Computed values

crystal, space group, method, shear modulus of elasticity [GPa], elastic modulus [GPa]
ReAlSi, I4mm, r2SCAN+rVV10, 186, 439